Computed values

formula, space group, system, experimental value, method, remark, result
Ni2AuAg3, P4/mmm, -, -, MACE-MPA-0 (machine-learned potential), -, lowest q = 0 optical phonon frequency ν_opt (minus sign if imaginary) 49.14 cm-1
CuIn2AsSe2, I-4m2, -, -, PET-OMat-S+D3(BJ) (machine-learned potential), -, lowest q = 0 optical phonon frequency ν_opt (minus sign if imaginary) 38.15 cm-1
Pt3Al, Pm-3m, -2.25% strain applied along the [111] axis, -, DFT (PBEsol), -, lowest q = 0 optical phonon frequency ν_opt (minus sign if imaginary) 98.60 cm-1
D019 Ni3Sn, -, +2.4% strain applied along the [1-100] axis, -, BEEF-vdW, -, lowest q = 0 optical phonon frequency ν_opt (minus sign if imaginary) 87.68 cm-1
SiP, R-3m, external pressure of 4.5 GPa, -, PBEsol+D3(BJ), -, lowest q = 0 optical phonon frequency ν_opt (minus sign if imaginary) 97.52 cm-1
Mg2SiO4, I-42d, at 3 GPa, "Mg2SiO4 (forsterite, Pnma) at ambient pressure: size of the birefringence 0.035 (at 589 nm, gamma minus alpha); Mg2SiO4 (olivine) at ambient pressure: refractive index 1.651 (at 589 nm, mean index)", DFT (PBEsol), -, lowest q = 0 optical phonon frequency ν_opt (minus sign if imaginary) 148.8 cm-1; mean high-frequency relative permittivity 2.864; long-wavelength refractive index n_∞ averaged over polarisation directions 1.692; refractive index difference n_e − n_o -0.020
Hf2Nb2CN3, Pmmm, -, -, DFT (PBEsol), -, lowest q = 0 optical phonon frequency ν_opt (minus sign if imaginary) 112.6 cm-1; λ_ep 0.911; electron MFP at 300 K 3.589 nm
Ge9C, R3m, -0.8% uniaxial strain along [0001], -, PET-OMAD-S (machine-learned potential), -, lowest q = 0 optical phonon frequency ν_opt (minus sign if imaginary) 43.51 cm-1
YCo3B2, P6/mmm, external pressure of 10 GPa, -, PET-OMat-S (machine-learned potential), -, lowest q = 0 optical phonon frequency ν_opt (minus sign if imaginary) 168.7 cm-1
ordered Cs0.5K0.5Br, R-3m, external pressure of 3 GPa, -, DFT (r2SCAN), -, lowest q = 0 optical phonon frequency ν_opt (minus sign if imaginary) 78.00 cm-1
Ca2InNi2, Immm, -, -, hybrid DFT (HSE06), -, lowest q = 0 optical phonon frequency ν_opt (minus sign if imaginary) 99.01 cm-1
La2Mn2O3Te2, I4/mmm, "-2.4% biaxial strain in the (100) plane, other dimensions held", -, DFT (PBEsol), -, lowest q = 0 optical phonon frequency ν_opt (minus sign if imaginary) 61.91 cm-1
AlPt2Zn2Ga2, R-3m, -, -, DFT (PBEsol), -, lowest q = 0 optical phonon frequency ν_opt (minus sign if imaginary) 16.00 cm-1
CuGe2Sb3, Imm2, -, -, PET-MAD-S 1.6 (machine-learned potential), "metallic, and in good metals electrons carry most of the heat; the lattice part leaves out scattering by electrons, so may be too high", lowest q = 0 optical phonon frequency ν_opt (minus sign if imaginary) 55.63 cm-1; mean κ_lat (T = 300 K) 13.01 W m⁻¹ K⁻¹; average lattice thermal conductivity of the isotopically pure crystal at 300 K 13.27 W m⁻¹ K⁻¹
ScAl2N3, P-6m2, +1.5% uniaxial strain along [1-100], -, DFT (PBEsol), -, lowest q = 0 optical phonon frequency ν_opt (minus sign if imaginary) 155.1 cm-1
Sr2NaLaIr, P4/mmm, -, -, DFT (PBEsol), -, lowest q = 0 optical phonon frequency ν_opt (minus sign if imaginary) 56.66 cm-1